{"formula": "orthorhombic C₁₂H₁₂N₂O₇", "sg": "P2₁2₁2", "xc": "r2SCAN+rVV10", "E_f [eV per atom]": -0.51}
{"formula": "orthorhombic Sn₅GaIn₆", "sg": "Immm", "xc": "r2SCAN meta-GGA", "E_f [eV per atom]": 0.09}
{"formula": "monoclinic Hf₃TeBr₇", "sg": "Cm", "xc": "r2SCAN+rVV10", "E_f [eV per atom]": -1.39}
{"formula": "tetragonal Zn₂Ir₅SiB₂", "sg": "P4/mbm", "xc": "r2SCAN meta-GGA", "E_f [eV per atom]": -0.40}
{"formula": "orthorhombic Mg₆YSr", "sg": "Amm2", "xc": "r2SCAN meta-GGA", "E_f [eV per atom]": -0.03}
{"formula": "rhombohedral Cr₃Se₈", "sg": "R-3", "xc": "r2SCAN meta-GGA", "E_f [eV per atom]": -0.54}
{"formula": "monoclinic PuCsF₅", "sg": "C2/c", "xc": "r2SCAN meta-GGA", "E_f [eV per atom]": -3.61}
{"formula": "trigonal CrLiFr₂Cl₆", "sg": "P-3m1", "xc": "r2SCAN+U+rVV10", "E_f [eV per atom]": -1.97}
{"formula": "Tl3Y3TiS8", "sg": "R-3m", "xc": "r2SCAN+rVV10", "E_f [eV per atom]": -1.65}
{"formula": "Sr2GaAlS5", "sg": "Cmc21", "xc": "r2SCAN meta-GGA", "E_f [eV per atom]": -1.66}
{"formula": "CsK3O2", "sg": "Pn-3m", "xc": "r2SCAN+rVV10", "E_f [eV per atom]": -1.15}
{"formula": "orthorhombic In₄PtY", "sg": "Cmcm", "xc": "r2SCAN meta-GGA", "E_f [eV per atom]": -0.60}
{"formula": "orthorhombic AlCo₉La₂", "sg": "Cmmm", "xc": "r2SCAN meta-GGA", "E_f [eV per atom]": -0.03}
{"formula": "orthorhombic AuLi₃Se₂", "sg": "Ibam", "xc": "r2SCAN meta-GGA", "E_f [eV per atom]": -1.09}
{"formula": "trigonal CaSr₂S₃", "sg": "P-3m1", "xc": "r2SCAN+rVV10", "E_f [eV per atom]": -2.48}
{"formula": "orthorhombic Ni₃Er₂Si₅", "sg": "Ibam", "xc": "r2SCAN meta-GGA", "E_f [eV per atom]": -0.81}
{"formula": "orthorhombic WSrO₄", "sg": "Cmc2₁", "xc": "r2SCAN meta-GGA", "E_f [eV per atom]": -2.79, "experimental value": "WSrO4 (I41/a): formation enthalpy = -393 kcal/mol (298 K)"}
{"formula": "triclinic C₇H₁₀NO₅P", "sg": "P-1", "xc": "r2SCAN+rVV10", "E_f [eV per atom]": -0.65}
{"formula": "orthorhombic CoMnTi", "sg": "Imma", "xc": "r2SCAN meta-GGA", "E_f [eV per atom]": -0.26}
{"formula": "monoclinic HgCuTlBr₄", "sg": "P2₁/m", "xc": "r2SCAN+rVV10", "E_f [eV per atom]": -0.58}
{"formula": "rhombohedral Ag₈SrTe₆", "sg": "R-3", "xc": "r2SCAN+rVV10", "E_f [eV per atom]": -0.27}
{"formula": "monoclinic Pu₂S₃O₁₂", "sg": "C2/c", "xc": "r2SCAN+U", "E_f [eV per atom]": -2.27}
{"formula": "monoclinic Ni₄TiZrHfAs₄", "sg": "Pm", "xc": "r2SCAN meta-GGA", "E_f [eV per atom]": -0.81}
{"formula": "tetragonal Sn₄GaZn₃Sr₂", "sg": "P-4m2", "xc": "r2SCAN meta-GGA", "E_f [eV per atom]": -0.38}